DFT results

Formula, Case, Functional, Remark, Result
non-crystalline In-Ga oxide of metal composition In:Ga = 1:5, "In atom (bonded to 6 O; 3.46 Å from the defect) at interstitial H (charge +1; as a hydroxyl; nearest metals Ga at 2.4 Å, Ga at 2.5 Å, Ga at 2.6 Å, Ga at 3.0 Å and Ga at 3.4 Å)", DFT-r2SCAN, "not checked against measurements; a learned potential made the glass; without the cell's charged background, about 0.2 eV higher per unit of positive charge; with the core hole its sign may differ", initial-state In 1s binding-energy shift (relative to its element's mean in the defect-free film) 0.12 eV; initial-state In 1s binding-energy shift (relative to the same atom without the defect) 0.14 eV
α-cristobalite SiO2(101) with 4.9 single Si-OH groups per nm², "reaction O-Ru(C5H5)* + H2O → O-Ru(OH)* + CpH (co-reactant's ligand exchange; following O-H* + RuCp2 → O-Ru(C5H5)* + CpH; the grafted Ru is bonded to one O and one OH of the surface), A = 1.63 nm² per surface cell", r2SCAN+rVV10, this method missed its lab check on barriers; a lower path may exist; a spin crossing wasn't calculated; the product has a lower form, reverse barrier (from an intermediate) 0.48 eV